Calculated properties

compound & case & theory & remark & result \\
\hline
clean monoclinic HfO$_{2}$($\bar{1}$11) surface & surface Hf atom (bonded to 6 O, and to N of the adsorbate; 1.4 Å below the adsorbate-free surface's top heavy atom; one of 2 alike) beside intact adsorbed benzotriazole, adsorbate coverage of 0.76 per nm² & r2SCAN ΔSCF on r2SCAN+rVV10 geometries & its lab check passed, but had no case like this; its calibration, in a metal, may not carry over; at best metastable, as a reacted form is lower; less sure for a transition metal in a compound & core-level Hf 4f7/2 binding energy (from the vacuum level of the adsorbate-free surface, calibrated to one measured line) 21.69 eV \\
the reaction MoO2I2* → MoOI2* + O* on Mo(321) precovered with 10.8 O per nm² & 1.11 nm² cell & r2SCAN+rVV10//rev-vdW-DF2 & the same calculation in rev-vdW-DF2 missed its lab check on clean surfaces' barriers; the barrier may be far too high, as the path may not begin at the reactant's lowest pose; the saddle has no imaginary mode on a rigid slab; the layer rearranges into a higher form than its reference, and a lower one may exist & energy of the transition state relative to the gas-phase reactant -2.77 eV; energy of the transition state less that on the clean surface, both relative to the gas 4.87 eV \\
oxidation by aqueous H$_{2}$O$_{2}$ plus NH$_{3}$ of the Si-Si back bond of Si(OH)-Si at a corner of an H-capped Si10 cluster ((111) model) & 3 extra explicit H2O, preassociated etchant at 1 mol/L, multistep oxidation & ωB97M-V/SMD//B3LYP-D4 & this method missed its lab check; rough, as its top isn't a saddle & gas-phase electronic part of the Gibbs energy barrier at 25 °C 28.0 kJ/mol; continuum solvation part of the Gibbs energy barrier at 25 °C -31.5 kJ/mol; zero-point part of the Gibbs energy barrier at 25 °C 5.8 kJ/mol; thermal enthalpy part of the Gibbs energy barrier at 25 °C 1.4 kJ/mol; entropic (-TΔS) part of the Gibbs energy barrier at 25 °C 55.6 kJ/mol \\
gas-phase formation of Mo(CH$_{3}$O)Br$_{3}$ and HBr from MoBr$_{4}$ and CH$_{3}$OH by protonolysis & - & CCSD(T)//ωB97X-D3(BJ) & the same calculation in ωB97M-V missed its lab check on transition metals' reaction enthalpies & reaction enthalpy at 298 K 19.8 kJ/mol \\